First-principles data

PBEsol ΔSCF on r2SCAN+rVV10 geometries gives an I atom (bonded to Hf) of intact adsorbed HfI4 on clean (-111) face of HfO2 in the monoclinic phase (at a coverage of 0.76/nm²) (remark: its lab check passed, but had no case like this) an I 3d5/2 binding energy (referenced to the vacuum level of the adsorbate-free surface, calibrated to one measured line) of 624.18 eV.
HSE06 ΔSCF on r2SCAN+rVV10 geometries predicts that an I atom (bonded to Ga of the surface) of reacted SiH2I2 (split into H2ISi (on Ga and N) and I (on Ga)) on clean (10-10)-oriented GaN surface (at a coverage of 1.01/nm²) (remark: its lab check passed, but had no case like this; other products may be lower) has an I 3d5/2 binding energy (referenced to the vacuum level of the adsorbate-free surface, calibrated to one measured line) of 624.44 eV.
r2SCAN ΔSCF on r2SCAN+rVV10 geometries predicts that an I atom (bonded to Ti, and to 2 Ni of the surface) of intact adsorbed TiI4 on clean (010) face of orthorhombic NiSi (Pnma, shortest axis b) (at a coverage of 0.89/nm²) (remark: its lab check passed, but had no case like this; the thin slab distorts; the surface is metastable, as it has a lower form; partly dissociated, with a bond stretched by over 18%; at best metastable, as a reacted form is lower) has an I 3d5/2 BE (vs. EF, one-point calibration to experiment) of 619.49 eV.
HSE06 ΔSCF on r2SCAN+rVV10 geometries predicts that an I atom (no bond to the surface; accepting 2 H bonds from N) of reacted SiH2I2 (split into H2ISi (on N) and I (with no bond to the surface)) on Si(100)-(2×1):H,NH2 with one of each on every dimer and all NH2 along the same edge of the row (at a coverage of 0.85/nm²) (remark: its lab check passed, but had no case like this; other products may be lower) has an I 3d5/2 binding energy (referenced to the vacuum level of the adsorbate-free surface, calibrated to one measured line) of 622.36 eV.